{"formula": "tetragonal IrO₂ (iridium(IV) oxide)", "sg": "P4₂/mnm", "case": "beryllium-on-iridium substitution (Be(Ir))", "xc": "DFT-r2SCAN", "Bader charge on Be [e]": 1.79, "local magnetic moment on Be [μ_B]": 0, "trace of the relaxation volume tensor [Å^3]": -6.8, "closest Be-O contact [Å]": 1.66}
{"formula": "hexagonal Re (rhenium)", "sg": "P6₃/mmc", "case": "vacancy-assisted beryllium migration, substitutional on the Re site, paired with V_Re", "xc": "DFT-r2SCAN", "beryllium Bader net charge in the minimum-energy state [e]": 1.37, "Be magnetic moment in the lowest-energy configuration [μ_B]": 0, "ΔV_rel (ground state) [Å^3]": -8.5, "closest Be-Re contact in the lowest-energy structure [Å]": 2.67}
{"formula": "hexagonal TiB₂ (titanium diboride)", "sg": "P6/mmm", "case": "added Be atom, kick-out configuration on an B site", "xc": "DFT-r2SCAN", "Bader charge on Be [e]": 1.42, "local magnetic moment on Be [μ_B]": 0, "trace of the relaxation volume tensor [Å^3]": 11.9, "closest Be-B contact [Å]": 1.79}
{"formula": "4H-carborundum", "sg": "P6₃mc", "case": "beryllium-on-silicon substitution paired with a fluorine-on-carbon substitution (Be(Si)–F(C)), 4H polytype, charge +1, on the C site with 4 Si at 1.89 Å and the Si site with 4 C at 1.89 to 1.90 Å, atom: Be with 3 C at 1.79 to 1.80 Å, part of the defect", "xc": "DFT-r2SCAN", "QTAIM atomic charge of Be in the ground state [e]": 1.64}